First-principles data

the (100) surface of monoclinic (P21/c) ZrO2 (bare, lowest termination found) was studied in r2SCAN+rVV10 (remark: not checked against measurements), where its surface energy equals 1.95 J/m².
the (101) surface of tetragonal (P42/nmc) HfO2 (indexed on the primitive cell, bare, lowest termination found) was studied in r2SCAN+rVV10 (remark: not checked against measurements), where its surface energy equals 1.56 J/m².
Within r2SCAN+rVV10, the exposed ($\bar{1}$01) plane of monoclinic Hf$_{0.5}$Zr$_{0.5}$O$_{2}$ (P21/c) (with water at a chemical potential of -1.0 eV from a free molecule's energy at 0 K, lowest termination found) (remark: this method missed its lab check) is found to have a surface energy of 1.10 J/m².